bare W(110), reaction Mo(cht)(CO)3 → C10H7MoO3* + H* (by C-H scission; Mo(cht)(CO)3 = tricarbonyl(cycloheptatriene)molybdenum) at a full inhibitor layer of bis(dimethylamino)dimethylsilane (bound by SiMe2(NMe2)2 → SiC4H12N* + C2H6N*; 1.3 per nm²), 1.48 nm² cell
functional: r²SCAN+rVV10
remark: the inhibitors move aside, over an unknown barrier
d<sub>TS</sub>(C–H), reacting atoms: 1.46 Å
d<sub>TS</sub>(H–W), reacting atoms: 2.29 Å
d<sub>TS</sub>(C–W), reacting atoms: 2.24 Å

clean Cu(111), reaction Hf(NMe2)4 → C8H23HfN4* + H* (by C-H scission; Hf(NMe2)4 = tetrakis(dimethylamido)hafnium) at a full inhibitor layer of 3-hexyne (bound by hexyne → C6H9* + ½ H2; 2.7 per nm²), less one molecule per cell,, lateral cell area: 1.48 nm²
functional: r²SCAN+rVV10
remark: an unconfirmed saddle; the inhibitors move aside, over an unknown barrier
d<sub>TS</sub>(C–H), reacting atoms: 2.05 Å
d<sub>TS</sub>(H–Cu), reacting atoms: 1.72 Å
d<sub>TS</sub>(C–Cu), reacting atoms: 2.77 Å

clean Mo(110), reaction AlEt3 → C6H14Al* + H* (by C-H scission; AlEt3 = triethylaluminium) at a full inhibitor layer of butanethiol (bound by BuSH → C4H9S* + ½ H2; 5.9 per nm²), less one molecule per cell,, lateral cell area: 1.54 nm²
functional: r²SCAN+rVV10
remark: an unconfirmed saddle; the inhibitors move aside, over an unknown barrier
d<sub>TS</sub>(C–H), reacting atoms: 1.56 Å
d<sub>TS</sub>(H–Mo), reacting atoms: 1.82 Å
d<sub>TS</sub>(C–Mo), reacting atoms: 2.20 Å

clean Pt(111), reaction Hf(NMe2)4 → C8H23HfN4* + H* (by C-H scission; Hf(NMe2)4 = tetrakis(dimethylamido)hafnium) at a full inhibitor layer of 3-hexyne (bound by hexyne → C6H9* + ½ H2; 3.0 per nm²), less one molecule per cell,, lateral cell area: 1.67 nm²
functional: r²SCAN+rVV10
d<sub>TS</sub>(C–H), reacting atoms: 1.82 Å
d<sub>TS</sub>(H–Pt), reacting atoms: 1.60 Å
d<sub>TS</sub>(C–Pt), reacting atoms: 3.33 Å

clean Ru(0001), reaction Ru(tmm)(CO)3 → C7H5O3Ru* + H* (by C-H scission; Ru(tmm)(CO)3 = tricarbonyl(trimethylenemethane)ruthenium) at a full inhibitor layer of pivalic acid (bound by tBuCOOH → C5H9O2* + ½ H2; 3.8 per nm²), lateral cell area: 1.57 nm²
functional: r²SCAN+rVV10
remark: the inhibitors move aside, over an unknown barrier
d<sub>TS</sub>(C–H), reacting atoms: 1.53 Å
d<sub>TS</sub>(H–Ru), reacting atoms: 1.65 Å
d<sub>TS</sub>(C–Ru), reacting atoms: 2.07 Å

bare C54-TiSi2(001), reaction Hf(NMe2)4 → C8H23HfN4* + H* (by C-H scission; Hf(NMe2)4 = tetrakis(dimethylamido)hafnium) at a full inhibitor layer of butylphosphonic acid (bound by BuPO3H2 → PC4H10O3* + H*; 3.8 per nm²), 1.57 nm² cell
functional: r²SCAN+rVV10
remark: an unconfirmed saddle; the slab has a lower form
d<sub>TS</sub>(C–H), reacting atoms: 1.71 Å
d<sub>TS</sub>(H–Ti), reacting atoms: 1.98 Å
d<sub>TS</sub>(C–Si), reacting atoms: 5.37 Å

clean Co(0001), reaction Hf(NMe2)4 → C8H23HfN4* + H* (by C-H scission; Hf(NMe2)4 = tetrakis(dimethylamido)hafnium) at a full inhibitor layer of (dimethylamino)trimethylsilane (bound by SiMe3(NMe2) → SiC5H14N* + ½ H2; 2.0 per nm²), less one molecule per cell,, lateral cell area: 1.47 nm²
functional: r²SCAN+rVV10
remark: an unconfirmed saddle
d<sub>TS</sub>(C–H), reacting atoms: 1.70 Å
d<sub>TS</sub>(H–Co), reacting atoms: 1.65 Å
d<sub>TS</sub>(C–Co), reacting atoms: 2.42 Å

bare WC(0001), ending in W, reaction Ru(EtCp)2 → C14H17Ru* + H* (by C-H scission; Ru(EtCp)2 = bis(ethylcyclopentadienyl)ruthenium) at a full inhibitor layer of aniline (bound by aniline → C6H6N* + ½ H2; 3.4 per nm²), less one molecule per cell,, lateral cell area: 0.88 nm²
functional: r²SCAN+rVV10
d<sub>TS</sub>(C–H), reacting atoms: 1.54 Å
d<sub>TS</sub>(H–W), reacting atoms: 1.80 Å
d<sub>TS</sub>(C–W), reacting atoms: 2.31 Å

TiN (100), bare, reaction RuCp2 → C10H9Ru* + H* (by C-H scission, on the surface's metal atoms; RuCp2 = bis(cyclopentadienyl)ruthenium) at a full inhibitor layer of bis(dimethylamino)dimethylsilane (bound by SiMe2(NMe2)2 → SiC4H12N* + C2H6N*; 1.1 per nm²), less one molecule per cell,, lateral cell area: 1.78 nm²
functional: r²SCAN+rVV10
remark: an unconfirmed saddle
d<sub>TS</sub>(C–H), reacting atoms: 1.50 Å
d<sub>TS</sub>(H–Ti), reacting atoms: 1.97 Å
d<sub>TS</sub>(C–Ti), reacting atoms: 2.32 Å